Simulation summary

| Compound | System | Functional | Remark | Result |
|---|---|---|---|---|
| ZnO (P63mc) with Nb on 6.25% of the Zn sites (2.6×10²¹ cm⁻³) | periodic array of neutral dopants, at the undoped r2SCAN lattice | DFT (r2SCAN) | the same calculation in HSE06 missed its lab check | Δm*_opt/m*_opt due to SOC (rigid-band undoped host, same electron count) 0.0 % |
| 3C polytype of SiC (F-43m) with arsenic substituting for 3.12% of the carbon at a dopant density of 1.5×10²¹ cm⁻³ | periodically doped with neutral impurities, r2SCAN cell parameters from before doping | DFT (r2SCAN) | the same calculation in HSE06 missed its lab check | Δm*_opt/m*_opt due to SOC (rigid-band undoped host, same electron count) 0.0 % |
| 3C-SiC:Sb (F-43m, 0.926% of Si sites, [Sb] = 4.5×10²⁰ cm⁻³) | periodically doped with neutral impurities, r2SCAN cell parameters from before doping | DFT (r2SCAN) | the same calculation in HSE06 missed its lab check | Δm*_opt/m*_opt due to SOC (rigid-band undoped host, same electron count) 0.0 % |
| diamond-structure Ge (Fd-3m) in which B replaces 0.781% of the atoms (N_B = 3.4×10²⁰ cm⁻³) | periodic array of neutral dopants, at the undoped r2SCAN lattice, conduction band edge taken at L | DFT (r2SCAN) | the same calculation in HSE06 missed its lab check | effect of spin-orbit interaction on the optical effective mass m*_opt (pure host, rigid bands, equal hole count) 18 % |
| GaAs (F-43m) with Zn on 6.25% of the Ga sites (1.4×10²¹ cm⁻³) | periodic array of neutral dopants, at the undoped r2SCAN lattice | DFT (r2SCAN) | the same calculation in HSE06 missed its lab check | effect of spin-orbit interaction on the optical effective mass m*_opt (pure host, rigid bands, equal hole count) 17 % |
| V-substituted 2H-MoSe2 (P63/mmc, 2% of Mo replaced, N_V = 3.2×10²⁰ cm⁻³) | bulk layered solid, periodic dopant array in the neutral charge state, lattice constrained to that of the undoped solid (r2SCAN+rVV10) | r2SCAN on r2SCAN+rVV10 geometries | the same calculation in HSE06 missed its lab check | effect of spin-orbit interaction on the optical effective mass m*_opt (pure host, rigid bands, equal hole count) -1 % |
| diamond-structure Ge (Fd-3m) in which In replaces 1.85% of the atoms (N_In = 8.1×10²⁰ cm⁻³) | periodic array of neutral dopants, at the undoped r2SCAN lattice, conduction band edge taken at L | DFT (r2SCAN) | the same calculation in HSE06 missed its lab check | effect of spin-orbit interaction on the optical effective mass m*_opt (pure host, rigid bands, equal hole count) 13 % |
| InAs (F-43m) with Be on 1.56% of the In sites (2.8×10²⁰ cm⁻³) | periodic array of neutral dopants, at the undoped r2SCAN+rVV10 lattice | DFT (r2SCAN) | the same calculation in HSE06 missed its lab check | effect of spin-orbit interaction on the optical effective mass m*_opt (pure host, rigid bands, equal hole count) 21 % |
| GaAs:Si (F-43m, [Si] = 1.4×10²¹ cm⁻³, 6.25% of the As sublattice) | periodically doped with neutral impurities, r2SCAN cell parameters from before doping | DFT (r2SCAN) | the same calculation in HSE06 missed its lab check | effect of spin-orbit interaction on the optical effective mass m*_opt (pure host, rigid bands, equal hole count) 17 % |
| SiGe:B (F-43m, [B] = 1.5×10²¹ cm⁻³, 6.25% of the Si sublattice) | chemically ordered alloy, periodic neutral impurities, r2SCAN lattice of the undoped host | DFT (r2SCAN) | the same calculation in HSE06 missed its lab check | effect of spin-orbit interaction on the optical effective mass m*_opt (pure host, rigid bands, equal hole count) 5 % |
| InAs (F-43m) with Sn on 6.25% of the In sites (1.1×10²¹ cm⁻³) | periodic array of neutral dopants, at the undoped r2SCAN+rVV10 lattice | DFT (r2SCAN) | the same calculation in HSE06 missed its lab check | Δm*_opt/m*_opt due to SOC (rigid-band undoped host, same electron count) 0.0 % |
| 2H-WSe2 (P63/mmc) with Ta on 3.12% of the W sites (5.0×10²⁰ cm⁻³) | bulk layered crystal, periodic array of neutral dopants, at the undoped r2SCAN+rVV10 lattice | r2SCAN on r2SCAN+rVV10 geometries | the same calculation in HSE06 missed its lab check | effect of spin-orbit interaction on the optical effective mass m*_opt (pure host, rigid bands, equal hole count) -17 % |